Zr migration in bulk Mo / RPBE (remark: the same calculation in r2SCAN missed its lab check) / activation energy including any defect formation: 3.90 eV